When a Zn atom (bonded to 5 O; to 4 O without the defect; 2.69 Å from the defect) at interstitial H (charge -1; as a hydroxyl; nearest metals Zn at 2.3 Å, Zn at 2.4 Å, Zn at 2.6 Å, Zn at 2.7 Å and Ga at 3.0 Å) in amorphous Ga-Zn oxide (Ga:Zn = 1:2) is calculated with HSE06 on r²SCAN geometries (remark: such values missed their lab check; a learned potential made the glass; metals trap two of the electrons, and in HSE06 such forms are almost never as stable as charge +1; includes a lasting rearrangement of the glass), the quadrupole coupling C_Q of ⁶⁷Zn is 9.1 MHz.